According to PBEsol, the band of the umbrella of GeH3 bonded to Si (one mode per cell) at the reacting site before the step GeH3* → GeH* + H2(g) (at two bonded surface atoms (Si-GeH3 and Si-H)) on otherwise H-saturated Si(110) surface (cell area 1.3 nm²) has a harmonic wavenumber of 741 cm-1.
At the rev-vdW-DF2 level, the band of the Si-H stretch of SiH bonded to three Ge (mixed with the Si-H stretch of SiH bonded to two Ge and Si; one mode per cell) at the reacting site before the step Si-H* + Hf(NMe2)4 → Si-Hf(NMe2)3* + HNMe2 on Si0.5Ge0.5(100)-(2×1), with one H on each dimer atom (1.2 nm² cell) (remark: one random arrangement of the alloy) shows a harmonic wavenumber of 2080 cm-1.
At the r²SCAN+rVV10 level, the band of the bend of OH bonded to Si (the highest in wavenumber of 3 such; one mode per cell) at the reacting site after the step O-H* + Si(nPr)(OMe)3 → O-Si(nPr)(OMe)2* + MeOH on α-cristobalite SiO2(101) with 4.9 single silanols per nm² (1.6 nm² cell) (remark: such values missed their lab check in r2SCAN+rVV10; the product may have lower forms) shows a harmonic wavenumber of 1051 cm-1 and a harmonic wavenumber with D in place of H of 783 cm-1.
According to ωB97X-D3(BJ), gaseous Be(OH) (name: hydroxoberyllium) has a harmonic wavenumber (mode 1 of 3 in ascending order) of 378 cm-1, a harmonic wavenumber (mode 2 of 3 in ascending order) of 1248 cm-1 and a harmonic wavenumber (mode 3 of 3 in ascending order) of 4029 cm-1.